Computed values

Q: What does DFT-r2SCAN give for Ba₄La₂Cu₆O₁₃ (Fmmm)?
A: The first-neighbor distance r(Cu–O) is 1.81 angstrom, the first-neighbor distance r(La–O) is 2.49 angstrom and the first-neighbor distance r(Ba–O) is 2.73 angstrom.

Task: estimate the r2SCAN+U result for K₂AgCoF₆ (P1̄).
Answer: first-neighbor distance r(Co–F) 1.90 angstrom, first-neighbor distance r(Ag–F) 2.35 angstrom and first-neighbor distance r(K–F) 2.71 angstrom

Q: What does DFT-r2SCAN give for Sr₃Pd₃Ga₈ (Immm)?
A: The first-neighbor distance r(Pd–Ga) is 2.56 angstrom, the first-neighbor distance r(Sr–Pd) is 3.14 angstrom and the first-neighbor distance r(Sr–Ga) is 3.20 angstrom.

Task: estimate the DFT-r2SCAN result for Mn₅Fe₅Si₂C₂ (Cmcm).
Answer: first-neighbor distance r(Fe–C) 2.00 angstrom, first-neighbor distance r(Mn–C) 2.06 angstrom, first-neighbor distance r(Fe–Si) 2.33 angstrom and first-neighbor distance r(Mn–Fe) 2.57 angstrom

Task: estimate the DFT-r2SCAN result for Gd₂YIrAu₂In₃ (Amm2).
Answer: first-neighbor distance r(Ir–In) 2.78 angstrom, first-neighbor distance r(Au–In) 2.91 angstrom, first-neighbor distance r(Gd–Ir) 3.04 angstrom and first-neighbor distance r(Y–Ir) 3.07 angstrom

Task: estimate the DFT-r2SCAN result for AgHg(CO₃)₂ (C2/c).
Answer: first-neighbor distance r(C–O) 1.28 angstrom, first-neighbor distance r(Ag–O) 2.14 angstrom and first-neighbor distance r(Hg–O) 2.26 angstrom

Task: estimate the DFT-r2SCAN result for CaAgZnSn₂ (I4̄m2).
Answer: first-neighbor distance r(Ag–Sn) 2.75 angstrom, first-neighbor distance r(Zn–Sn) 2.75 angstrom and first-neighbor distance r(Ca–Sn) 3.47 angstrom

Task: estimate the r2SCAN+U+rVV10 result for MgNiF₆ (R3̄m).
Answer: first-neighbor distance r(Ni–F) 1.78 angstrom and first-neighbor distance r(Mg–F) 2.04 angstrom

Q: What does DFT-r2SCAN give for Cs2NaSmF6 (Fm-3m)?
A: The first-neighbor distance r(Sm–F) is 2.24 angstrom, the first-neighbor distance r(Na–F) is 2.32 angstrom and the first-neighbor distance r(Cs–F) is 3.23 angstrom.

Q: What does DFT-r2SCAN give for Ni₄IrPd₃ (I4/mmm)?
A: The first-neighbor distance r(Ni–Ir) is 2.57 angstrom and the first-neighbor distance r(Ni–Pd) is 2.57 angstrom.

Q: What does r2SCAN+rVV10 give for C₂₆H₂₆S₂ (P1̄)?
A: The first-neighbor distance r(C–H) is 1.08 angstrom, the C–C nearest-neighbor distance is 1.38 angstrom and the first-neighbor distance r(C–S) is 1.75 angstrom.

Q: What does r2SCAN+U give for Cs₂UI₆ (Fm3̄m)?
A: The first-neighbor distance r(U–I) is 3.02 angstrom and the first-neighbor distance r(Cs–I) is 4.27 angstrom.